* monoclinic hafnium oxide, defect pair of La at the Hf position and Li at an interstitial site (La(Hf)–Li(i)), charge +1, spin 1/2, about C1 symmetry, nucleus: Li with 4 O at 1.83 to 2.02 Å and 3 Hf at 2.58 to 2.75 Å, part of the defect, 2.8 Å from the atom with the most spin: PBEsol on HSE06 geometries a_iso(⁷Li) -1.25 MHz, lithium-7 axial hyperfine parameter (A∥ − a_iso)/2 1.33 MHz, nuclear quadrupole coupling constant of lithium-7 -0.24 MHz, local spin population from Voronoi analysis -0.003 electrons